First-principles data

Q: What does SOGGA11 give for a neutral sulfur monovacancy (site 4 of 4) in VCsP2S7 [C2] (33-atom supercell) (remark: doubtful)?
A: The computed widest band gap in the vicinity of the Fermi level is 0.474 eV.

Measurements on undoped Ga0.25Al0.75As (alloy, F-43m) find a band gap of 2.0 eV (300 K, indirect, Schottky barrier photoresponse).
Task: estimate the hybrid DFT (HSE06) result for Pb substituting for Al (site 4 of 6) in GaAl3As4 [R3m] (1 in 18) (remark: doubtful).
Answer: computed widest band gap in the vicinity of the Fermi level 0.755 eV and total spin moment per cell 1 μB

Q: What does hybrid DFT (HSE06) give for a selenium substitutional on bismuth in anti-Ruddlesden–Popper Bi2Ca4O (1 out of 10)?
A: The computed widest band gap in the vicinity of the Fermi level is 1.570 eV and the computed energy gap between occupied and unoccupied states is 0.000 eV.

Task: estimate the DD-RSH-CAM result for a cadmium substitutional on mercury (5-fold site) in mercuric tellurite [P-1] (1 out of 8).
Answer: computed widest band gap in the vicinity of the Fermi level 4.676 eV and computed energy gap between occupied and unoccupied states 4.676 eV

When undoped HfO2 (phase not stated) is measured, the band gap is 6.0 eV.
Task: estimate the DFT (r2SCAN) result for a manganese substitutional on hafnium in cotunnite hafnium(IV) oxide [Pnma] (1 out of 8).
Answer: computed widest band gap in the vicinity of the Fermi level 2.228 eV and computed energy gap between occupied and unoccupied states 2.228 eV

Q: What does hybrid DFT (HSE06) give for Cd substituting for W in scheelite-type BaWO4 [I41/a] (1 in 8) (remark: doubtful)?
A: The computed widest band gap in the vicinity of the Fermi level is 3.104 eV.

As measured, undoped GaS (P63/mmc) has a band gap of 2.5 eV.
Task: estimate the evGW0@PBEsol result for a sodium substitutional on gallium in 2H-gallium monosulfide (1 out of 16).
Answer: computed widest band gap in the vicinity of the Fermi level 1.163 eV and computed energy gap between occupied and unoccupied states 1.163 eV

Q: What does DFT-PBEsol give for Zn6CdTe7 [R3m]?
A: The computed widest band gap in the vicinity of the Fermi level is 0.930 eV and the computed energy gap between occupied and unoccupied states is 0.930 eV.

Q: What does rVV10 give for the neutral copper interstitial in manganese(II) fluorosulfate [P-3] (33-atom supercell)?
A: The computed widest band gap in the vicinity of the Fermi level is 1.778 eV and the computed energy gap between occupied and unoccupied states is 0.416 eV.

Q: What does rVV10 give for ZrHfS2Se2 [P21/m]?
A: The computed widest band gap in the vicinity of the Fermi level is 0.576 eV and the computed energy gap between occupied and unoccupied states is 0.576 eV.

Task: estimate the DFT (LDA) result for Al2Ga5InN8 [P3m1].
Answer: computed widest band gap in the vicinity of the Fermi level 1.250 eV and computed energy gap between occupied and unoccupied states 1.250 eV

Q: What does r2SCAN50 give for a neutral barium monovacancy (next to 3 Ge and 1 Si) in Ba4SiGe [R-3m] (24-atom supercell) (remark: doubtful: the run may have ended in a false, metastable or unconverged electronic or spin state)?
A: The computed widest band gap in the vicinity of the Fermi level is 0.239 eV and the computed energy gap between occupied and unoccupied states is 0.000 eV.